DFT results

monoclinic InGaAl6As6BiSb (Cm) was studied in DFT (PBEsol), where its mixing energy relative to In2Al6As6BiSb and Ga2Al6As6BiSb in the Cm structure equals -0.549 meV/atom.